DFT results

Within r2SCAN with HSE06 band edges, S on Cl's site in Sr2(CN2)Cl2 [C2/m] is found to have a (0/+) CTL above the VBM of 0.28 eV, a (0/+) CTL below the CBM of 5.19 eV, a (−/0) CTL above the VBM of 1.34 eV and a (−/0) CTL below the CBM of 4.12 eV. The (11-21) face of hexagonal Pt2Si (terminated by 2 Si, with 2 Pt beneath) was studied in r2SCAN, where its WF equals 5.30 eV. Experiment gives Pt2Si (I4/mmm) a work function of 5.6 eV (approximate mid-value of reported values). The (110) face of orthorhombic CuAlSeS [I2_12_12_1, No. 24] (CuAlSe2-terminated, with CuAlS2 beneath, from the bulk band edges) was studied in r2SCAN, where its conduction band minimum below the vacuum level equals 3.67 eV. Interstitial Be in orthorhombic cadmium beryllium selenide CdBe2Se3 [Fdd2, No. 43] was studied in r2SCAN with HSE06 band edges, where its (2−/−) CTL above the VBM equals 2.71 eV and its (2−/−) CTL below the CBM equals 0.64 eV. Within r2SCAN, the (101) face of triclinic Na2H4Te2O7 [P-1, No. 2] (TeO-terminated, with O beneath, from the bulk band edges) is found to have an ionization energy of 6.30 eV. An interstitial H atom in rhombohedral Ca8AsP3I4 [R-3m, No. 166] was studied in r2SCAN+rVV10 with HSE06 band edges, where its (−/+) CTL above the VBM equals 1.41 eV and its (−/+) CTL below the CBM equals 0.85 eV. The (10-110) face of rhombohedral Zr5CN4 [R-3m, No. 166] (Zr5CN4-terminated, with Zr5CN4 beneath) was studied in r2SCAN, where its specific surface energy equals 1.61 J/m². The (010) face of orthorhombic cesium samarium zinc telluride CsSmZnTe3 [Cmcm, No. 63] (Cs-terminated, with 2 Te beneath, from the bulk band edges) was studied in HSE06 (remark: 4f levels left out), where its ionization energy equals 3.18 eV. Within r2SCAN+rVV10 with HSE06 band edges, Ba-site Sm in laurionite-type Ba(OH)I (under the most favorable growth conditions for the defect) is found to have an E_form at the VBM (q = +1) of -1.24 eV, an E_form at the VBM (q = -1) of 7.09 eV and an E_form at the VBM (q = -2) of 12.55 eV. A random alloy of HfSTe [P-3m1] was studied in r2SCAN+rVV10, where its mean nearest-neighbor Hf–S bond distance equals 2.54 Å and its mean nearest-neighbor Hf–Te bond distance equals 2.88 Å. Within r2SCAN with HSE06 band edges, interstitial H in BaSnF6 [R-3] is found to have an E_ZPL (hole capture, initial charge -1) of 5.66 eV, a relaxation energy for hole capture in charge state -1 of 3.03 eV, a peak emission energy Eem for hole capture at charge -1 (if radiative) of 2.64 eV and a PL band width W(300 K) for hole capture by the -1 state of 1.05 eV. Si-site Ge next to antisite Si on the N sublattice in β-Si3N4 was studied in PBE0 (remark: Ge_Si–Si_N(+1) can rearrange into a lower defect; the host may rearrange around Ge_Si–Si_N(+1); Ge_Si–Si_N can rearrange into a lower defect), where its association energy (Ge(Si)^{×} + Si(N)^{•} ⇌ (Ge(Si)-Si(N))^{•}, > 0 is attractive) equals 0.67 eV. Within r2SCAN, a vacancy of O next to interstitial H in rutile GeO2 [P42/mnm] (remark: the atom fills the vacancy) is found to have a metastable (+/2+) CTL above the VBM of -0.02 eV. The (11-20) face of hexagonal La3AuSiS7 [P6_3, No. 173] (La-terminated, with S, La and 2 S beneath, from the bulk band edges) was studied in HSE06, where its ionization energy equals 4.59 eV. Ta vacancy in TbTaO4 [C2/c] was studied in r2SCAN with HSE06 band edges, where its zero-phonon line energy E_ZPL for capture of an electron by the defect with charge -1 equals 3.08 eV, its Franck-Condon shift dFC for capture of an electron by a center of charge -1 equals 1.19 eV, its peak emission energy Eem for electron capture at charge -1 (if radiative) equals 1.88 eV and its emission bandwidth at 300 K for electron capture by a center of charge -1 equals 0.85 eV. O-site N in triclinic Sn(IO3)4 [P-1, No. 2] (2i site, fractional coordinates 0.21, 0.06, 0.2, in equilibrium with the competing phases the host would decompose into) was studied in r2SCAN+rVV10 with HSE06 band edges, where its E_form at the VBM (q = +3) equals 0.94 eV, its E_form at the VBM (q = +2) equals 2.34 eV, its E_form at the VBM (q = 0) equals 5.31 eV and its E_form at the VBM (q = -1) equals 7.01 eV. Within r2SCAN, Mo and W on each other's sites in orthorhombic ordered W0.5Mo0.5 [Cmmm, No. 65] (charge: 0) is found to have a formation energy of a pair of neighbouring anti-site defects of 0.00 eV. The (101) face of cooperite (PtS) (S-terminated, with 2 Pt beneath) was studied in r2SCAN, where its Δz of surface S (positive away from the slab center) equals -0.07 Å. A random alloy of CaSn0.5Ge0.5 [Cmcm, No. 63] was studied in r2SCAN, where its cell volume per atom equals 27.5 Å³/atom. Within r2SCAN, the (100) surface of Zr6AuBi [Pm-3] (ending in Zr2Bi over Zr) is found to have a WF of 3.59 eV. An interstitial Li atom in triclinic Ti2O(PO4)2 [P-1, No. 2] (under the most favorable growth conditions for the defect) was studied in r2SCAN with HSE06 band edges (remark: further charges may be stable), where its E_form (EF at midgap) equals -0.29 eV. The (100) surface of LaSbTe [P4/nmm] (ending in half a plane of LaSbTe over LaSbTe) was studied in r2SCAN+rVV10, where its mean tensile surface stress (τ11 + τ22)/2 equals 0.6 N/m. The (001) face of orthorhombic intermetallic La3Os [Pnma, No. 62] (Os-terminated, with La beneath) was studied in r2SCAN, where its specific surface energy equals 0.86 J/m². Within HSE06, Y-site Ca next to O-site N in cubic Y2O3 [Ia-3, No. 206] (remark: the host may rearrange around Ca_Y–N_O(+5); Ca_Y–N_O(+5) may not be converged; the host may rearrange around Ca_Y(+1)) is found to have an association energy (Fermi level at the host's own trapped hole's level, > 0 is attractive) of 1.27 eV.